First-principles data

- tantalum iron bismuth antimonide Ta4Fe4BiSb3 (P-43m, #215): rSCAN mixing energy relative to TaFeSb and TaFeBi in the F-43m structure 4.313 meV per atom